{"formula": "Cu2 S4 Si1 Sr1", "sg": "P3₁21, trigonal", "xc": "r²SCAN", "bulk modulus [GPa]": 69}
{"formula": "Ag3 As4 Ge5 P2", "sg": "I4̄2m, tetragonal", "xc": "r²SCAN", "density [g/cm³]": 5.84, "energy above competing phases [meV/atom]": 17, "cohesive energy [eV/atom]": 3.34}
{"formula": "rock-salt BaO", "sg": "Fm3̄m, cubic", "xc": "a search for surface states (r²SCAN)", "calculated semilocal surface band gap [eV]": 2.38}
{"formula": "InZr3N2", "sg": "P63/mmc", "case": "(10-12) surface", "xc": "r²SCAN", "work function [eV]": 3.3}
{"formula": "KBaTiTaO6", "sg": "R3m", "xc": "r²SCAN", "density [g/cm³]": 6.47, "cohesive energy [eV/atom]": 6.41}
{"formula": "nickel telluride (Ni₇Te)", "sg": "I4/m, tetragonal", "xc": "r²SCAN", "largest atomic moment [μB]": 0.83, "magnetisation [T]": 0.48, "size of the spin polarisation at Fermi level [%]": 60, "lead of parallel spins over the best other order [meV per magnetic atom]": 13}
{"formula": "Al18 As1 N17", "sg": "I4̄2d, tetragonal", "xc": "r²SCAN", "volume [Å³ per atom]": 11}
{"formula": "vanadium tungsten gallium boride (VWGaB₂)", "sg": "Pmmn, orthorhombic", "xc": "r²SCAN", "net moment [μB per atom]": 0.0}
{"formula": "actinium scandium indium fluoride (AcSc₇In₈F₄₈)", "sg": "R3̄, rhombohedral", "xc": "GGA-PBEsol", "calculated band gap [eV]": 5.8}
{"formula": "magnesium indium gallium telluride (MgInGaTe₄)", "sg": "I4̄, tetragonal", "xc": "r²SCAN+rVV10", "density [g/cm³]": 5.12, "energy above competing phases [meV/atom]": -1, "cohesive energy [eV/atom]": 3.09}
{"formula": "Bi2Ni(TeO6)(SeO4)2", "sg": "P-31c", "xc": "HSE", "calculated band gap with spin-orbit coupling [eV]": 1.71}
{"formula": "H6 Li2 N2 Te1", "sg": "P3̄m1, trigonal", "xc": "G0W0 with spin-orbit coupling", "calculated band gap [eV]": 2.7}
{"formula": "ordered CuGaTe₁.₅Se₀.₅(111̄) surface", "sg": "C2, monoclinic", "case": "against: TiO2", "xc": "band alignment (HSE06, as a correction to r²SCAN+rVV10)", "barrier for electrons from rutile TiO2 by HSE06 at the most stable face [eV]": 1.01, "barrier for holes from rutile TiO2 by HSE06 [eV]": -3.07, "limiting barrier from rutile TiO2 by HSE06 [eV]": -3.07}
{"formula": "Ba5 O13 P3", "sg": "P6₃/m, hexagonal", "xc": "r²SCAN", "shear modulus [GPa]": 29, "Young's modulus [GPa]": 76}
{"formula": "ordered Ba₀.₇₅Sr₀.₂₅SnO₃", "sg": "Pmmm, orthorhombic", "xc": "r²SCANh", "calculated band gap [eV]": 2.7}
{"formula": "Al1 In1 N4 Sn1 Zn1", "sg": "Pc, monoclinic", "xc": "r²SCAN+rVV10", "calculated least direct gap [eV]": 1.28}